| Compound | System | Theory | Remark | Vertical electron affinity (VEA) [eV] | Vertical electron detachment energy of the anion [eV] |
|---|---|---|---|---|---|
| gaseous RuF | name: ruthenium monofluoride | B2GP-PLYP-D3(BJ)//ωB97X-D3(BJ) | not checked against measurements; includes a large, rough spin-orbit shift; not a one-electron transition, so may not be a spectrum's first strong band | 1.27 | 1.38 |